First-principles data

Formula  Space group  Case  Theory  Remark  Calculated E_gap [eV]  expt.
TiVO4  Cmmm, no. 65  1/1 SL  r2SCAN  -  0.00  -
Mg3Sb2As2P2  P-42m, no. 111  2/2 SL  rVV10  -  0.00  -
In2GaAlAs4  Pmm2  -  GW (G0W0@PBE)  -  0.93  -
BaSrZrTiO6  Pmm2, no. 25  2/2 SL  LAK  -  2.93  -
MoO3  P4/nmm  -  r2SCAN  doubtful: the gap is so narrow that the bands may be crossed or inverted  0.11  MoO3 (Pnma): band gap = 2.9 eV
InGaS2  -  sheet, two layers, turned 180°, S over In  r2SCAN+D3(BJ)  -  1.89  -
InGaSSe  -  isolated sheet  HSE06@PBE  -  2.19  -
CdHgSeTe  R3m, no. 160  -  PBEsol  -  0.00  -
AsSbSe2Te  -  isolated sheet, two monolayers stacked with a 180° twist, selenium above arsenic  PBE+D3  -  0.48  -
HfGeSi4C6  P3m1  1 + 1 superlattice  GFN1-xTB (tight binding)  -  1.25  -
Mg3Sn3S4Se2  P2/m  1 + 1 superlattice  PBE  -  0.00  -
Ga2SbAs  Pmn21  2 + 2 superlattice  PBEsol+D3  -  0.00  GaAs0.5Sb0.5 (alloy, F-43m): band gap = 0.81 eV
In2GaSb3  I-4m2, no. 119  -  LDA  -  0.00  -
Co2NiPdGeSi3  Pm, no. 6  2/2 SL  LDA  -  0.00  -
Cd2SSe  P3m1, no. 156  -  PBEsol  -  0.66  -
PdCl2  C2/c  -  HSE06@PBE  -  2.25  -